Computed values

Task: estimate the r2SCAN-L result for neutral V_Si in BaMgSi [Pnma] (24-atom cell).
Answer: computed widest gap near the Fermi level 0.296 eV and computed gap between filled and empty levels 0.000 eV

Q: What does PBEsol give for Br5Fr2Na3 (010) [C2/m] (4.7 Å film)?
A: The surface energy is 0.15 J/m2.

Q: What does AM05 give for Al_Sn (6-fold site) in Au2NiPdSn4 [P2/m] (1 in 16) (remark: doubtful: it includes the strain energy of another functional's geometry)?
A: The substitution energy is -0.22 eV.

Task: estimate the B3LYP result for neutral V_Ga in ordered In0.25Ga0.25Al0.5N [Amm2] (32-atom cell) (remark: doubtful).
Answer: computed widest gap near the Fermi level 0.698 eV and computed gap between filled and empty levels 0.698 eV

Task: estimate the PBEsol result for a (110) surface slab of BiFr3 (about 10 Å thick).
Answer: lattice constant a 6.632 Å, lattice constant b 9.379 Å, mean distance to the nearest neighbour 3.935 Å and height between the outermost atoms 7.581 Å

Task: estimate the r²SCAN result for Fe4Ni3 (11-20) [R3m] (3.7 Å film).
Answer: mean distance to the nearest neighbour 2.358 Å, distance between the film's outermost nuclei 2.462 Å and shortest distance between two atoms 2.239 Å

Task: estimate the AM05 result for substitutional vanadium on the Ru site in marcasite-type ruthenium dinitride (1 in 8) (remark: doubtful: it includes the strain energy of another functional's geometry).
Answer: substitution energy -1.38 eV

Q: What does PBEsol give for N_C (site 3 of 7) in C7Hf4Nb2Ti [Imm2] (1 in 14)?
A: The substitution energy is -2.12 eV.

Task: estimate the r²SCAN result for the (110) facet of cadmium selenide (CdSe) [P42/mnm] (7.9 Å film).
Answer: surface energy 0.32 J/m2

Task: estimate the HSE06 result for Fe substituting for Ni in SrNi2Zn3 [P6/mmm] (1 in 12).
Answer: density of states within about 0.4 eV of the Fermi level 0.389 states/eV per atom, spin polarisation near the Fermi level 0.21 %, net spin moment of the cell 2.485 μB and largest spin moment on one atom 3.103 μB

Task: estimate the PBEsol result for CdCu2GeS3Te [Cm].
Answer: mean electron effective mass 0.08 m_e

Q: What does BEEF-vdW give for Cu_Mg in Ag3AuMg [C2/c] (1 in 6)?
A: The density of states within about 0.4 eV of the Fermi level is 0.267 states/eV per atom.

Task: estimate the r2SCAN+rVV10 result for AlCuNiTi [F-43m].
Answer: computed band gap 0.00 eV

Task: estimate the r²SCAN result for AgCo3Cu3 [I4mm].
Answer: density of states within about 0.4 eV of the Fermi level 0.522 states/eV per atom, spin polarisation near the Fermi level -50.47 % and largest spin moment on one atom 1.949 μB

Q: What does MS-B86bl give for Cu_Ni (site 5 of 5) in Co2Fe3Ni5 [P3m1] (5% Cu)?
A: The density of states within about 0.4 eV of the Fermi level is 0.949 states/eV per atom, the spin polarisation near the Fermi level is -61.22 %, the net spin moment of the cell is 57.96 μB and the largest spin moment on one atom is 2.629 μB.

Q: What does PBEsol give for HfZr3Bi4 [Pmmn]?
A: The lattice constant a is 5.567 Å, the lattice constant b is 11.12 Å and the lattice constant c is 6.329 Å.

Task: estimate the PET-MAD-S 1.6 (machine-learned potential) result for S_Po in FrHPo [Amm2] (1 in 12).
Answer: substitution energy 0.05 eV

Q: What does HSE06 give for neutral V_Fr in FrGaP [Immm] (30-atom cell, from the pure elements) (remark: doubtful: it includes the strain energy of another functional's geometry)?
A: The formation energy is 1.55 eV.

Task: estimate the r²SCAN result for Cl_Se in zincblende magnesium selenide [F-43m] (1 in 27).
Answer: lattice constant a 5.946 Å, mean distance from the doped site to its 4 nearest neighbours 2.689 Å and change in volume per atom -0.074 %

Task: estimate the r²SCAN result for GaRhSb (110) [F-43m] (8.6 Å film).
Answer: mean distance to the nearest neighbour 2.553 Å, distance between the film's outermost nuclei 6.939 Å and shortest distance between two atoms 2.453 Å

Task: estimate the HISS result for Mn3SiTa2 (10-10) [P63/mmc] (4.2 Å film) (remark: doubtful).
Answer: work function 4.18 eV

Q: What does HSEsol give for In4HgSeTe2 [P2/m]?
A: The density of states within about 0.4 eV of the Fermi level is 0.322 states/eV per atom.

Task: estimate the r²SCAN result for a (0001) surface slab of LaMg3 (about 8 Å thick, with Ca for the outermost La).
Answer: computed band gap 0.00 eV

Task: estimate the PBEsol result for Cs2GePbSb2 [Cm] (remark: doubtful).
Answer: mean electron effective mass 0.34 m_e